| Formula | Space group | Case | Functional | Remark | CBM effective mass [m0] | lab value |
|---|---|---|---|---|---|---|
| zinc-blende AlP | - | biaxial ε_∥ = -1.5%, (001) plane | PBEsol | - | 0.32 | - |
| 3C-SiC | F-43m | +3.6% shear strain between [001] and [110] | r2SCAN | doubtful | 0.29 | unstrained SiC (3C, F-43m): electron mass = 0.32 m_e (conductivity) |
| C | Fd-3m | biaxial ε_∥ = -0.8%, (001) plane | PBEsol | - | 0.39 | unstrained C (diamond, Fd-3m): electron mass = 0.386 m_e (single crystal, conductivity, time-resolved cyclotron resonance) |
| ZnSiN2 | P3m1 | at 1.5 GPa | SCAN | - | 0.26 | - |
| ScAgSe2 | P-3m1 | - | LDA | - | 0.40 | - |
| Ga2AlPAs2 | I-4m2 | - | PBE | - | 0.07 | - |
| cristobalite-type BPO4 | I-4 | biaxial ε_∥ = +1%, (001) plane | LDA | - | 0.67 | - |
| Sr2ZnN2 | I4/mmm | lattice parameters set to Ca2ZnN2 values | GLLB-SC | doubtful | 0.76 | - |
| KLiTe | P4/nmm | - | LDA | - | 0.23 | - |
| Na2O | Fm-3m | -3% uniaxial strain along [001], other dimensions held | optB88-vdW | - | 0.34 | - |
| wurtzite BN | - | biaxial ε_∥ = -0.8%, (11-20) plane | PBEsol | - | 0.41 | - |
| Zn2STe | R3m | -0.5% uniaxial strain along [0001] | PBE+U | - | 0.14 | - |